Crystal; Symmetry; Case; Method; Result
Ca2Sn3O8; C2/m; -; G0W0 from r2SCAN, before the exciton; calculated band gap by G0W0, before the exciton 5.05 eV
NiGeAs(100) surface; Pmn2_1; spin polarization neglected; r2SCAN; surface energy 1.09 J/m2